Computed values

crystal  symmetry  functional  electric field gradient V_zz at Tc [×10²¹ V/m²]  asymmetry parameter of the electric field gradient at Tc  Tc quadrupolar coupling magnitude [MHz]  highest NQR transition frequency for Tc [MHz]
La4TcCl5  C2/m  r2SCAN+rVV10  22.2  0.96  69.2  10.6